Calculated properties

formula  space group  case  theory  remark  result
loss of the Cl ligand (Al(acac)Cl* → Al(acac)* + Cl*) over Al/Sc-terminated Al₃Sc(111)  -  acac: acetylacetonate  RPBE//rev-vdW-DF2  this method puts whole depositions too far uphill  reaction energy (each species adsorbed separately) -0.11 eV
stack of MoSe2, MoSe2 and WSe2 (bottom to top) in AbA CaC BcB stacking  -  stacking listed bottom to top, anions in uppercase, layers strained to a common in-plane lattice constant  r2SCAN+rVV10  not checked against measurements  lattice constant 3.303 Å; biaxial strain of the MoSe2 layer 0.01 %; biaxial strain of the WSe2 layer -0.02 %; interlayer binding energy (per interface) 21.62 meV/Å²; electrostatic potential step (vacuum above minus below) 133.2 mV; out-of-plane 2D polarization (positive upward) 1.179 pC/m
bare Ir(111) surface  -  N atom (bonded to 2 N, and to Ir of the surface) of intact adsorbed benzotriazole, coverage = 0.98/nm2  RPBE ΔSCF on r2SCAN+rVV10 geometries  not checked against measurements  core-level N 1s binding-energy shift (relative to N bonded to 2 N in gaseous benzotriazole, after adding the adsorbate-free surface's work function) -1.39 eV
amorphous SiO₂ with 4.1 OH per 100 Å² of surface  -  reaction C3H9OSi* + H* → C3H10OSi at a full inhibitor layer of (dimethylamino)trimethylsilane (bound by SiMe3(NMe2) + H* → SiC3H9* + C2H7N; 2.8 per nm²), 1.45 nm² of surface per supercell  transition-state theory on HSE06-D3(BJ)//r2SCAN+rVV10  r2SCAN+rVV10 missed its lab check on layers' densities and losses; a lower path may exist; an unconfirmed saddle; one patch of a glass that a learned potential made; the loss may only thin the layer; the slab has a lower form; with estimated vibrations  log10 of the net rate per site in s⁻¹, ignoring competing reactions (150 °C) -7.2; log10 of the net rate per site in s⁻¹, ignoring competing reactions (250 °C) -2.5; log10 of the net rate per site in s⁻¹, ignoring competing reactions (350 °C) 0.2; log10 of the net rate per site in s⁻¹, ignoring competing reactions (450 °C) 2.1
reaction WOF₄* + B* → WOF₃* + BF* on the W(110) surface  -  -  harmonic transition-state theory on optB88-vdW//rev-vdW-DF2  the same calculation in rev-vdW-DF2 missed its lab check on barriers  log10 of the forward rate constant in s⁻¹ (200 °C, per site at unit coverages) 5.5; log10 of the forward rate constant in s⁻¹ (300 °C, per site at unit coverages) 6.8; log10 of the forward rate constant in s⁻¹ (400 °C, per site at unit coverages) 7.8; log10 of the backward rate constant in s⁻¹ (300 °C, per site at unit coverages) -4.0
amorphous multicomponent oxide with In, Ga and Zn cations in a mole ratio of 4:1:1  -  In atom (neighbours O at 2.12, 2.19, 2.20, 2.28, 2.30 and 2.31 Å; nearest metal Ga at 3.13 Å; 3.01 Å from the defect) at interstitial H (charge 0; as H on metal; nearest metals In at 2.2 Å, In at 2.6 Å, Ga at 2.6 Å, In at 2.7 Å and In at 3.0 Å)  HSE06 on r2SCAN geometries  a learned potential made the glass; the structure isn't a minimum in HSE06; this method's Ga and In couplings were 30 to 70% too small in two measured radicals; the isotropic part lacks core polarization; this form is never the stable one in HSE06  isotropic ¹¹⁵In hyperfine coupling -30.6 MHz; principal ¹¹⁵In hyperfine value (smallest in size) -30.3 MHz; principal ¹¹⁵In hyperfine value (middle in size) -30.7 MHz; principal ¹¹⁵In hyperfine value (largest in size) -30.8 MHz
reaction Ti(N(CH3)2)4(g) + Si2Cl6(g) + H2(g) → TiSi2(s) + 4 CH3NCH2(g) + 6 HCl(g)  -  -  rev-vdW-DF2  this method missed its lab check, putting depositions too far uphill  electronic reaction energy 9.29 eV; reaction free energy with each gas at 1 bar (200 °C) 3.78 eV; reaction free energy with each gas at 1 bar (300 °C) 2.78 eV; reaction free energy with each gas at 1 bar (400 °C) 1.78 eV
180° DW on (10-10) in wurtzite-type Zn₀.₆₆₇Mg₀.₃₃₃O  -  IDB* zigzag wall, one random alloy configuration, 216-site supercell  r2SCAN+rVV10  not checked against measurements  wall energy 168 mJ/m²; mean barrier for the wall to move one step, held flat 219 mJ/m²
the gas-phase ion-pair formation e⁻ + In(CH2tBu)Cl2 → InCl2⁻ + CH2tBu⁺ (rearranged) + e⁻  -  -  r2SCAN-D4//ωB97X-D3(BJ)  not checked against measurements  thermochemical threshold energy at 0 K 5.65 eV
the aqueous cleavage of the Ge-H bond of GeH(GeH3)2-H (a cluster model of germanium) by HF with H3O⁺  -  3 further explicit waters, etchant at 1 mol/L, its parts already together, direct path with no adduct  PBE0-D3(BJ)/SMD//B3LYP-D4  this method missed its lab check  Gibbs energy of the reactant complex relative to the separated reactants (25 °C) 26.6 kJ/mol; Gibbs energy of the transition state relative to the separated reactants (Ge-F forms, Ge-H breaks and 3 H transfers, 25 °C) 130.1 kJ/mol; Gibbs energy of the product complex relative to the separated reactants (25 °C) 18.2 kJ/mol
LiF(100)  -  reaction Li* + F* + HCOOH(g) → Li(HCOO)* + HF(g) at a top Li atom (originally bonded to 5 F), periodic surface cell, 1.18 nm² in area  HSE06-D3(BJ)//r2SCAN+rVV10  not checked against measurements  reaction energy of the ligand's uptake 0.49 eV
product complex of the gas-phase protolysis WH2Cp2 + N2H4 → WH2(NH2NH)Cp + CpH  -  in the singlet electronic state  ωB97X-D3(BJ)  -  entropy at 298 K and 1 bar relative to the separated reactants -179.5 J/(mol K); total Hirshfeld charge on the first reactant's atoms -0.05 e
bare α-Al2O3(0001)  -  N atom (in C6H18N3Zr; bonded to 2 C and Zr, and to Al of the surface; one of 2 alike) of reacted ZrCp(NMe2)3 (split into C6H18N3Zr (on Al and O) and C5H5 (on Al)), coverage 0.73 per nm²  HSE06 ΔSCF on r2SCAN+rVV10 geometries  not checked against measurements; other products may be lower  core-level N 1s binding-energy shift (relative to N bonded to 2 C and Zr in gaseous ZrCp(NMe2)3) 0.95 eV
beta-Si3N4  P63/m  O on N's site next to a vacancy of N, in its lowest form at each charge  r2SCAN  the pair may not be bound; its two charges lie on unlike sites or axes; not checked against measurements  transition level above valence band (+2/0) 1.39 eV; pressure coefficient of the transition level's height above the valence band (+2/0) 5 meV/GPa; pressure coefficient of the transition level's depth below the conduction band (+2/0) 9 meV/GPa
transformation of CH₃C(O)OOH plus Ge(SiH₃)₃(SiH₂OH) into CH₃COOH plus Ge(SiH₃)₃(OSiH₂OH) under aqueous conditions  -  in pure water, 1 M undissociated molecules, continuum solvation only  ωB97M-V/C-PCM//B3LYP-D4  checked against only a few measurements  Gibbs energy of reaction at 25 °C -434.0 kJ/mol
reaction MoO(acac)2(OH)* → MoO(acac)2* + OH* on Mo(321)  -  acac: acetylacetonate  optB88-vdW//rev-vdW-DF2  this method puts whole depositions too far uphill  reaction energy (each species adsorbed separately) -0.82 eV